Crystal  Symmetry  System  experiment  Functional  Remark  Result
rhombohedral WTe2F  #166  -  -  DFT-PBEsol  -  formation energy -0.29 eV per atom
tetragonal LaNiGa3  #107  -  -  PBEsol+DMFT  -  largest lasting moment of a d shell in the paramagnet 0.040 μB; largest instantaneous moment of a d shell 0.983 μB; mass enhancement of the quasiparticles 1.092
Cu2GeSSe2  Cmc21  +3.38% shear strain between [100] and [010]  -  DFT-HSE06  -  computed band gap 1.13 eV
Tb3Ga5O12 garnet  -  -  -  r²SCANh  -  volume 11.7 Å³ per atom
HfMnCoPt  Pmmm  -  -  DFT-PBEsol  -  Young's modulus (Hill average) 223.2 GPa; Poisson's ratio (Hill average) 0.307; longitudinal speed of sound in a polycrystal 4.657 km/s; transverse speed of sound in a polycrystal 2.458 km/s; elastic Debye temperature 336.9 K
monoclinic C12H14N2O2Se4  #14  in the C12H14N2O2S4 lattice  -  HSE06+D3  -  mean distance to the nearest neighbour 1.238 Å; mean distance from the Se site to its first shell of neighbours 1.839 Å
OsReO6  -  sheet, +3.2% biaxial strain in its plane  -  DFT-r2SCAN  -  density of states within about 0.2 eV of the Fermi level 0.305 states/eV per atom; spin polarisation near the Fermi level 33.21 %; largest spin moment on one atom 0.691 μB; mean in-plane stress, positive in tension 9.635 N/m
Hf2Te  Cmcm  on the lattice of Ti2Te  -  DFT-PBEsol  -  density of states within about 0.2 eV of the Fermi level 0.595 states/eV per atom
tetragonal Ti2IrPtNi2Tl2  #115  -  -  BLYP  -  density of states within about 0.2 eV of the Fermi level 0.925 states/eV per atom
tetragonal MoRu8  #139  -  -  DFT-PBEsol  -  density 12.28 g/cm³; mean distance to the nearest neighbour 2.661 Å; lattice constant a 8.042 Å; lattice constant c 3.784 Å; mean distance from the Ru site to its 12 nearest neighbours 2.677 Å
monoclinic MgCd2HgSTe3  #6  -  -  DFT-r2SCAN  -  mean distance from the Cd site to its first shell of neighbours 2.748 Å
orthorhombic Ta3W2Mo3  #44  -  -  DFT-r2SCAN  -  longest distance from W to its first shell of neighbours 3.205 Å
monoclinic arsenic(III) oxide  #11  -  As2O3 (monoclinic, P21/c): band gap 4.0 eV  MN12-SX  -  computed smallest direct gap 5.036 eV
orthorhombic Co6Ga5Al  #65  -  -  MACE-MPA-0 (machine-learned potential)  -  shear modulus (Hill average) 83.02 GPa; Young's modulus (Hill average) 216.0 GPa; Poisson's ratio (Hill average) 0.301; longitudinal speed of sound in a polycrystal 5.859 km/s; transverse speed of sound in a polycrystal 3.129 km/s; elastic Debye temperature 455.8 K
tetragonal CuAgB2Se4  #82  biaxial ε∥ = +1.5%, (001) plane  -  BEEF-vdW  -  energy relative to the unstrained cell 2.208 meV/atom; mean in-plane stress, positive in tension 1.242 GPa
trigonal Zr3TaGe2  #164  -  -  DFT-HSE06  doubtful: it includes the strain energy of another functional's geometry  formation energy -0.54 eV per atom
Cr3Fe  Pm-3n  -  -  DFT (LDA)  doubtful  density of states within about 0.2 eV of the Fermi level 1.591 states/eV per atom; shear modulus (Hill average) 136.2 GPa; Young's modulus (Hill average) 356.5 GPa; elastic constant C11 529.3 GPa; elastic constant C12 202.1 GPa; elastic constant C44 120.4 GPa
rhombohedral Hg3Zn4Te7  #160  R3m configuration, 43% heteroatomic pairs  -  PET-OMat-S (machine-learned potential)  -  bulk modulus 37 GPa
rhombohedral ZnSc4As4S  #160  uniaxial [11-20] strain of -0.5%  -  DFT-PBEsol  -  volume 26.0 Å³ per atom
hexagonal CoNiSn  #189  -  -  r²SCAN+rVV10  -  density of states within about 0.2 eV of the Fermi level 0.945 states/eV per atom
triclinic C10H6Cl2N2S2  #2  P = 2 GPa  -  r²SCAN+D3(BJ)  -  hole mass (harmonic mean over directions) 3.949 m_e
tetragonal Au5Zn4Ge  #123  -  -  HISS  -  computed band gap 0.00 eV
monoclinic Cs2BaCd2Te4  #12  -  -  TASK  doubtful  electron effective mass 0.50 electron masses
monoclinic ZrSnS4  #12  -  -  rev-vdW-DF2  -  density of states within about 0.2 eV of the Fermi level 0.111 states/eV per atom; shear modulus (Hill average) 19.92 GPa; Young's modulus (Hill average) 49.98 GPa; Poisson's ratio (Hill average) 0.254